DFT results

PBEsol + non-self-consistent spin-orbit coupling on rescaled r2SCAN geometries predicts that Ta$_{2}$Si [#140] (remark: not checked against measurements) has a bulk ballistic conductance per unit area along [110] at 300 K of 0.260 ×10¹⁵ S/m².